Simulation summary

Task: estimate the r2SCAN result for HfZr2C3 (I4/mmm).
Answer: electronic DOS in a window of about ±0.4 eV centered on the Fermi energy 0.131 states/eV per atom

Task: estimate the HISS result for the point defect Sn_Mg in La4MgZn (P4/mmm) (1 of 4 replaced).
Answer: electronic DOS in a window of about ±0.4 eV centered on the Fermi energy 1.033 states/eV per atom

Task: estimate the HSE06 result for a neutral Sb-on-Au antisite (next to 1 Ga, 4 Sb and 1 Sn) in Au4GaSnSb2 (I4/mmm) (32-atom cell).
Answer: electronic DOS in a window of about ±0.4 eV centered on the Fermi energy 0.364 states/eV per atom

Task: estimate the r2SCAN+D3(BJ) result for STe3W2 (Pm).
Answer: electronic DOS in a window of about ±0.4 eV centered on the Fermi energy 0.214 states/eV per atom